r2SCAN meta-GGA gives Rh4Zn3Si (I4/mmm) a volume of 13.0 Å³ per atom.
r2SCAN+U predicts that Co2F5 (P-1) has a volume of 11.5 Å³ per atom.
r2SCAN+rVV10 gives La5GeS5 (C2/m) a volume of 28.8 Å³ per atom.
r2SCAN+rVV10 predicts that La3SbN (P4/mbm) has a volume of 25.9 Å³ per atom.
r2SCAN meta-GGA gives Zr4C2SbP (P-6m2) a volume of 16.9 Å³ per atom.
r2SCAN meta-GGA gives Ca10VO4(PO4)5F2 (Pm) a volume of 12.6 Å³ per atom.
r2SCAN meta-GGA gives Ba3PdGa2 (C2/c) a volume of 33.7 Å³ per atom.
r2SCAN meta-GGA gives TiTaMo6 (Amm2) a volume of 15.9 Å³ per atom.